a free-standing (001) film of 6 cation layers cut from polar orthorhombic (Pca21) Hf0.5Zr0.5O2, polar axis c, Hf and Zr in alternate planes, 1×2 cell, with 2 × (OH⁻ added on the positive face and H⁺ added on the negative face), doped with 1 Y for Hf and 1 interstitial H per 53 Å² cell, dopants in the outermost cation layer at the polarization's negative face | r2SCAN+rVV10 (remark: not checked against measurements) | solution energy for uptake of bixbyite Y2O3 and H2O and release of monoclinic HfO2 -1.775 eV per Y